Computed values

According to r2SCAN+U, Li<sub>3</sub>Mn<sub>2</sub>(P<sub>2</sub>O<sub>7</sub>)<sub>2</sub> (space group P1) has a modulus of elasticity in shear of 39 GPa and a Young's modulus of 98 GPa.

At the r²SCAN level, a dilute P dopant in epsilon-tantalum nitride (space group P-62m) shows a solution energy of P on the N site of 1.99 eV, a ΔH<sub>sol</sub>(P on N site) at saturation of 3.66 eV and a relaxation volume of P on the N site of 11.7 Å³.

At the HSE06 level, GdTeI (space group Pmmn) shows a calculated band gap E<sub>g</sub> of 2.1 eV.

According to r2SCAN+D4, a (100) slab of niobium tungsten sulfide (NbWS<sub>4</sub>) (space group Pmmn) has a work function of 6.1 eV.

At the r2SCAN+U level, strontium manganese fluoride (SrMn<sub>2</sub>F<sub>6</sub>) (space group Pnma) shows a formation energy of -3.4 eV atom⁻¹.

According to r²SCAN, Mo16Ni31Sn (space group Fmm2) has a formation energy of 0.0 eV atom⁻¹.

At the HSEsol level, Ag<sub>16</sub>Al<sub>15</sub>SbTe<sub>8</sub>Se<sub>24</sub> (space group P1) shows a V/N of 26 Å³ per atom.

According to r²SCAN, intermetallic DyZnGa (space group P6<sub>3</sub>/mmc) has a modulus of elasticity in shear of 63 GPa and a Young's modulus of 151 GPa.

According to r²SCAN, intermetallic GdFe<sub>4</sub>Al<sub>8</sub> (100) (space group I4/mmm) has a surface formation energy of 1.6 J m-2.

According to revTPSS, CaCo2As2 (space group I4/mmm) has a ρ of 6.45 g/cm3 and a Fermi-level density of states of 0.52 per eV per atom.

According to r²SCAN, Hf2O (space group Pnnm) has a V/N of 15 Å³ per atom.

At the PBEsol level, a dilute Mn dopant in hcp hafnium (space group P6<sub>3</sub>/mmc) shows a solution energy of Mn on the Hf site of 0.90 eV, a ΔH<sub>sol</sub>(Mn on Hf site) at saturation of 1.26 eV and a relaxation volume of Mn on the Hf site of -8.2 Å³.

At the r²SCAN level, gadolinium scandium gallium oxide (Gd<sub>24</sub>ScGa<sub>7</sub>O<sub>48</sub>) (space group Cm) shows a modulus of elasticity in shear of 61 GPa and a Young's modulus of 160 GPa.

According to r²SCAN, Pt3Cd (space group Pm-3m) has a V/N of 16 Å³ per atom.

At the r²SCAN level, intermetallic SrAu<sub>4</sub>Cd<sub>2</sub> (211) (space group I4/mmm) shows a surface formation energy of 0.8 J m-2.

According to r²SCAN, niobium molybdenum selenide (Nb<sub>4</sub>MoSe<sub>10</sub>) (space group R3m) has a bulk modulus K of 34 GPa.